Computed values

1. ordered Mg₀.₇₅Hg₀.₂₅S [No. 215], Hg vacancy (VHg): r²SCAN with HSE06 band edges (remark: further charges may be stable) ZPL (e⁻ capture at q = -1) 1.11 eV, relaxation energy for electron capture in charge state -1 0.55 eV, average phonon energy ⟨ħω⟩ for electron trapping at a defect of charge -1 34 meV, lower limit on the Huang–Rhys factor for electron capture by a center of charge -1 16.1, classical barrier for electron capture by multiphonon emission at a center of charge -1 0.15 eV, luminescence peak if a centre of charge -1 captures an electron radiatively 0.57 eV